Simulation summary

compound; case; theory; remark; O 1s binding energy shift in the initial-state approximation, relative to the O mean in the pristine film [eV]; initial-state chemical shift of the O 1s XPS binding energy from the same atom's defect-free value [eV]
non-crystalline InGaZnO4; "O atom (bonded to 1 In and 2 Zn; 3.62 Å from the defect) at interstitial H (charge +1; as a hydroxyl; nearest metals Zn at 2.5 Å, Ga at 2.5 Å, In at 2.6 Å, Zn at 2.6 Å and In at 2.9 Å)"; r²SCAN; "not checked against measurements; a learned potential made the glass; includes a lasting rearrangement of the glass; without the cell's charged background, about 0.2 eV higher per unit of positive charge; with the core hole its sign may differ"; -0.42; -0.11